divanadium pentoxide (space group C2/m) by r2SCAN+rVV10 => second-order elastic constant C46 -0.4 GPa
Zr2NiPd3Al2 (space group P3m1) by r2SCAN => mean Bader charge on zirconium atoms 1.74 e, mean Bader charge on nickel atoms -1.37 e, mean Bader charge on palladium atoms -1.75 e, mean Bader charge on aluminum atoms 1.58 e
indium oxide hydroxide (space group Pmn21) by r2SCAN => second-order elastic constant C44 101 GPa, second-order elastic constant C55 54.6 GPa, second-order elastic constant C66 56.6 GPa
Sr2Au3In2 (space group Cmcm) by r2SCAN => second-order elastic constant C44 15.4 GPa, second-order elastic constant C55 38.3 GPa, second-order elastic constant C66 9.6 GPa
VCuAl (space group P4/nmm) by r2SCAN => incompressibility 152 GPa
PbY2O2 (space group I4/mmm) by r2SCAN => oxygen 2p occupation number per atom 4.9, barycentre of the filled part of the O 2p band referenced to the Fermi energy -4.57 eV
ordered Na0.8Li0.2Cl (space group C2/m) by r2SCAN shifted to the HSE06 gap => optical absorption edge at 1 μm⁻¹ (direct transitions only) 6.70 eV, computed absorption onset energy minus bandgap 0.01 eV, optical absorption edge at 10 μm⁻¹ (direct transitions only) 7.31 eV, absorption coefficient at 589 nm from direct transitions 0.00 per μm, η_max of an ideal 0.5 μm thick solar cell (direct transitions only) 0.0 %
Ca2Pd6Ge (space group C2/m) by r2SCAN => ρλ along the worst axis 28.8 ×10⁻¹⁶ Ω m²
MgZn2Cr3O8 (space group R-3m) by r2SCAN+U => C_abs/V of a small sphere in water (400–700 nm) 1.2 μm²/μm³, C_abs/V of a small sphere in water (700–1350 nm) 2.6 μm²/μm³
La3Zn4Sn4 (space group Immm) by r2SCAN => mean Bader atomic volume of lanthanum 25.1 Å³, mean Bader atomic volume of zinc 19.8 Å³, mean Bader atomic volume of tin 29.8 Å³
C12H24Cl2CuN4O18Sr2 (space group P-1) by r2SCAN+rVV10 => shortest O–H distance 0.97 Å, shortest C–H distance 1.08 Å, shortest C–O distance 1.24 Å, shortest C–N distance 1.33 Å, shortest Cu–O distance 1.97 Å, shortest H–Cl distance 2.08 Å
Ba2ReF8 (space group C2/m) by r2SCAN => largest sphere-integrated spin magnetic moment 1.46 Bohr magnetons